First-principles data

* As₂BaCoNi (space group I4̄m2, No. 119): SevenNet-l3i5 (machine-learned potential) stiffness matrix element C44 20.89 GPa
* LiNaSe (space group F4̄3m, No. 216), (110)-oriented surface, d_slab = 9.2 Å: SCAN (remark: doubtful: it includes the strain energy of another functional's geometry) E_surf 0.36 J m-2
* Fe₂GeO₄ (space group I4₁/amd, No. 141), gallium atom occupying a germanium lattice site, 1/4 substitution: DFT-LDA DOS near E_F (about ±0.4 eV) 0.503 states/eV per atom, spin polarization around the Fermi energy -73.88 %, total magnetization of the cell 33.01 μ_B, maximum site-projected spin moment 3.596 μ_B
* Cu₂InO₄Sc (space group P3̄m1, No. 164), neutral indium on the copper site, cell size N_atoms = 32: DFT (PBEsol) average outward movement of the atoms coordinating the defect site 0.153 angstrom, displacement d_max of the most displaced host atom 0.213 angstrom